Formula, Space group, Functional, Magnetic moment per atom [Bohr magnetons per atom]
C₆Cl₂Se₂Sr₃, P3̄m1, r2SCAN+rVV10, 0.0
Cl₂Cs₂I₂Sn, Fmm2, r2SCAN+rVV10, 0.0
PdPtS2, P-4m2, DFT-r2SCAN, 0.0
Sb₂Te₅Tl₄, R3̄m, r2SCAN+rVV10, 0.0